DFT results

Task: estimate the PET-OMat-S (machine-learned potential) result for La2Zr2O7 (Fd-3m) (-1% uniaxial strain along [111]).
Answer: strain energy Es 1.002 meV/atom and uniaxial stress σ (positive in tension) -2.206 GPa

Task: estimate the PET-OMat-S (machine-learned potential) result for tetragonal tungsten(VI) oxide (P4/nmm) ((001) plane strained biaxially by +0.75%) (remark: doubtful).
Answer: strain energy Es 2.872 meV/atom and ⟨σ∥⟩ (tension positive) 4.448 GPa

Task: estimate the r2SCAN result for Pb2Sn2TeSSe2 (P4/mmm) ((100) plane strained biaxially by +0.75%).
Answer: strain energy Es 0.857 meV/atom and ⟨σ∥⟩ (tension positive) 0.619 GPa

Task: estimate the PET-OMat-S (machine-learned potential) result for BaCoOSe (Cmcm) ((001) plane strained biaxially by -1.2%).
Answer: strain energy Es 2.498 meV/atom and ⟨σ∥⟩ (tension positive) -1.538 GPa

Q: What does PET-OMAD-S (machine-learned potential) give for Ti6InPb (P-6m2) ((11-20) plane strained biaxially by -2%)?
A: The strain energy Es is 1.786 meV/atom and the ⟨σ∥⟩ (tension positive) is -1.521 GPa.

Q: What does GFN1-xTB (tight binding) give for a 2D sheet of WSSe (isotropic in-plane strain of -2.4%)?
A: The strain energy Es is 15.04 meV/atom and the average in-plane stress σ2D (+ tensile, − compressive) is -3.462 N/m.

Q: What does SevenNet-0 (machine-learned potential) give for MgZn6O7 (Cm) ((001) plane strained biaxially by +0.5%)?
A: The strain energy Es is 0.244 meV/atom and the ⟨σ∥⟩ (tension positive) is 0.632 GPa.

Task: estimate the PET-OMat-S (machine-learned potential) result for Ti3Te4 (C2/m) ((001) plane strained biaxially by -1%).
Answer: strain energy Es 1.460 meV/atom and ⟨σ∥⟩ (tension positive) -0.994 GPa